| formula | case | method | remark | result |
|---|---|---|---|---|
| amorphous InGaZnO4 (cooled at 270 K/ps) | Zn atom (neighbours O at 1.79, 1.84 and 2.07 Å; nearest metal In at 2.94 Å; 2.11 Å from the defect) at an O vacancy (charge +2; the missing O was bonded to 1 In, 1 Ga and 1 Zn; nearest metals Zn at 2.1 Å, In at 2.5 Å, Ga at 3.0 Å, Ga at 3.1 Å and Ga at 3.5 Å) | r²SCAN | such values missed their lab check; a learned potential made the glass; the sign means little, as η is near 1 | ⁶⁷Zn quadrupolar coupling constant C_Q -50.7 MHz; electric-field-gradient (EFG) asymmetry η 0.94 |
| amorphous In-Ga-Zn oxide (In:Ga:Zn = 1:1:2) | Zn atom (bonded to 5 O; 3.33 Å from the defect) at interstitial H (charge +1; as a hydroxyl; nearest metals In at 2.5 Å, In at 2.6 Å, Zn at 2.7 Å, In at 2.8 Å and Zn at 2.8 Å) | r²SCAN | such values missed their lab check; a learned potential made the glass | ⁶⁷Zn quadrupolar coupling constant C_Q -5.6 MHz; electric-field-gradient (EFG) asymmetry η 0.79 |
| non-crystalline In–Ga–Zn oxide with [In]:[Ga]:[Zn] = 3:1:2 | Zn atom (bonded to 4 O; 4.00 Å from the defect) at an O vacancy holding one H (charge +1; as H on metal; the missing O was bonded to 1 In, 1 Ga and 2 Zn; nearest metals Zn at 2.0 Å, Zn at 2.0 Å, In at 2.5 Å, Ga at 2.9 Å and Ga at 3.2 Å) | r²SCAN | such values missed their lab check; a learned potential made the glass | ⁶⁷Zn quadrupolar coupling constant C_Q 29.9 MHz; electric-field-gradient (EFG) asymmetry η 0.22 |
| amorphous In-Zn oxide (In:Zn = 1:5) | Zn atom (bonded to 4 O; to 5 O without the defect; 2.54 Å from the defect) at an O vacancy (charge +2; the missing O was bonded to 4 Zn; nearest metals Zn at 2.0 Å, Zn at 2.4 Å, Zn at 2.4 Å, Zn at 2.5 Å and Zn at 3.2 Å) | LAK on r2SCAN geometries | such values missed their lab check; a learned potential made the glass; includes a lasting rearrangement of the glass | ⁶⁷Zn quadrupolar coupling constant C_Q -12.5 MHz |
| amorphous In-Ga-Zn oxide (In:Ga:Zn = 1:1:4) | Zn atom (with a share of the trapped electrons; neighbours O at 1.96 and 1.97 Å; nearest metal Zn at 2.42 Å; 1.66 Å from the defect) at an O vacancy holding one H (charge -1; as H on metal; the missing O was bonded to 4 Zn; nearest metals Zn at 1.5 Å, Zn at 1.7 Å, In at 2.1 Å, Zn at 2.7 Å and Zn at 3.3 Å) | r²SCAN | such values missed their lab check; a learned potential made the glass; it may ionize in a larger cell; metals trap two of the electrons, and in HSE06 such forms are almost never as stable as charge +1 | ⁶⁷Zn quadrupolar coupling constant C_Q 38.0 MHz; electric-field-gradient (EFG) asymmetry η 0.30 |
| non-crystalline In–Ga–Zn oxide with [In]:[Ga]:[Zn] = 5:1:6 | Zn atom (bonded to 4 O; 2.91 Å from the defect) at interstitial H (charge -1; as a hydroxyl; nearest metals Zn at 2.3 Å, In at 2.6 Å, In at 2.8 Å, Zn at 2.9 Å and In at 2.9 Å) | LAK on r2SCAN geometries | such values missed their lab check; a learned potential made the glass; it may ionize in a larger cell; metals trap two of the electrons, and in HSE06 such forms are almost never as stable as charge +1 | ⁶⁷Zn quadrupolar coupling constant C_Q 18.5 MHz |
| non-crystalline In–Ga–Zn oxide with [In]:[Ga]:[Zn] = 1:4:1 | Zn atom (bonded to 4 O; 3.45 Å from the defect) at interstitial H (charge +1; as a hydroxyl; nearest metals In at 2.4 Å, Ga at 2.5 Å, Ga at 2.6 Å, Ga at 2.8 Å and Ga at 3.0 Å) | HSE06 on r2SCAN geometries | such values missed their lab check; a learned potential made the glass | ⁶⁷Zn quadrupolar coupling constant C_Q 12.3 MHz |
| non-crystalline In–Ga–Zn oxide with [In]:[Ga]:[Zn] = 1:3:6 | Zn atom (bonded to 4 O; 2.86 Å from the defect) at interstitial H (charge -1; as H on metal; nearest metals Zn at 1.7 Å, In at 1.9 Å, Zn at 2.8 Å, Zn at 2.9 Å and Zn at 3.2 Å) | HSE06 on r2SCAN geometries | such values missed their lab check; a learned potential made the glass; usually not the lowest form at this charge | ⁶⁷Zn quadrupolar coupling constant C_Q 25.8 MHz |
| non-crystalline In–Ga–Zn oxide with [In]:[Ga]:[Zn] = 4:1:1 | Zn atom (bonded to 4 O and 1 H; to 4 O without the defect; 2.01 Å from the defect) at interstitial H (charge -1; as H on metal; nearest metals In at 1.9 Å, Zn at 2.0 Å, In at 2.0 Å, Ga at 3.2 Å and In at 3.5 Å) | LAK on r2SCAN geometries | such values missed their lab check; a learned potential made the glass; usually not the lowest form at this charge | ⁶⁷Zn quadrupolar coupling constant C_Q -16.7 MHz |
| amorphous In-Ga-Zn oxide (In:Ga:Zn = 4:2:3) | Zn atom (bonded to 4 O; 2.64 Å from the defect) at an O vacancy holding one H (charge +1; as H on metal; the missing O was bonded to 3 In; nearest metals In at 2.0 Å, In at 2.5 Å, Zn at 2.8 Å, In at 2.9 Å and In at 3.3 Å) | LAK on r2SCAN geometries | such values missed their lab check; a learned potential made the glass | ⁶⁷Zn quadrupolar coupling constant C_Q 30.3 MHz |
| amorphous In-Zn oxide (In:Zn = 1:2) | Zn atom (bonded to 4 O at 1.95 to 2.00 Å) (the lower in coupling of 2 such), defect-free, quenched sample 1 | LAK on r2SCAN geometries | such values missed their lab check; a learned potential made the glass | ⁶⁷Zn quadrupolar coupling constant C_Q -13.5 MHz |
| In-Zn-O in the amorphous phase (In:Zn at. ratio 1:3) | Zn atom (neighbours O at 2.01, 2.13, 2.15, 2.26 and 2.34 Å; H at 1.71 Å; nearest metal Zn at 2.82 Å; 1.71 Å from the defect) at interstitial H (charge -1; as H on metal; nearest metals Zn at 1.7 Å, Zn at 1.7 Å, In at 2.6 Å, Zn at 2.8 Å and Zn at 3.0 Å) | LAK on r2SCAN geometries | such values missed their lab check; a learned potential made the glass; usually not the lowest form at this charge; includes a lasting rearrangement of the glass | ⁶⁷Zn quadrupolar coupling constant C_Q 14.8 MHz; electric-field-gradient (EFG) asymmetry η 0.51 |
| non-crystalline In–Ga–Zn oxide with [In]:[Ga]:[Zn] = 2:1:1 | Zn atom (bonded to 4 O at 1.92 to 2.02 Å), defect-free, quenched sample 1 | r2SCAN with semicore states | such values missed their lab check; a learned potential made the glass | ⁶⁷Zn quadrupolar coupling constant C_Q -13.5 MHz |
| Ga-Zn-O in the amorphous phase (Ga:Zn at. ratio 1:5) | Zn atom (bonded to 4 O; 3.85 Å from the defect) at an O vacancy holding one H (charge +1; as H on metal; the missing O was bonded to 4 Zn; nearest metals Zn at 1.7 Å, Zn at 2.1 Å, Zn at 2.7 Å, Zn at 2.7 Å and Ga at 3.2 Å) | HSE06 on r2SCAN geometries | such values missed their lab check; a learned potential made the glass; the sign means little, as η is near 1 | ⁶⁷Zn quadrupolar coupling constant C_Q -14.1 MHz |
| non-crystalline In–Ga–Zn oxide with [In]:[Ga]:[Zn] = 10:1:1 | Zn atom (bonded to 4 O; 3.24 Å from the defect) at interstitial H (charge -1; as a hydroxyl; nearest metals In at 2.6 Å, Ga at 2.7 Å, In at 2.7 Å, In at 3.1 Å and Zn at 3.2 Å) | HSE06 on r2SCAN geometries | such values missed their lab check; a learned potential made the glass; metals trap two of the electrons, and in HSE06 such forms are almost never as stable as charge +1; includes a lasting rearrangement of the glass | ⁶⁷Zn quadrupolar coupling constant C_Q 19.1 MHz |
| amorphous In-Ga-Zn oxide (In:Ga:Zn = 1:3:2) | Zn atom (bonded to 4 O at 1.94 to 2.04 Å), defect-free, quenched sample 2 | LAK on r2SCAN geometries | such values missed their lab check; a learned potential made the glass | ⁶⁷Zn quadrupolar coupling constant C_Q 16.2 MHz |